Computed values

At the DFT-r2SCAN level, orthorhombic ZnMg2SeS2 (#36) (remark: signs depend on the cell's orientation) shows a frequency-doubling coefficient d33 of 3.54 pm/V, a frequency-doubling coefficient d32 of -2.17 pm/V and a frequency-doubling coefficient d31 of -1.82 pm/V.